DFT results

Q: What does LDA give for polar orthorhombic (Pca21) Hf0.5Zr0.5O2 with uncompensated vacancies on 1.56% of the O sites ((001) film at +2% biaxial strain, one quasi-random Hf16Zr16O63 cell) (remark: not checked against measurements)?
A: The lattice constant a is 5.301 Å, the lattice constant b is 5.097 Å and the lattice constant c is 4.936 Å.

Q: What does r²SCAN give for NiRhP (space group P4/nmm)?
A: The lattice constant a is 3.491 Å and the lattice constant c is 5.832 Å.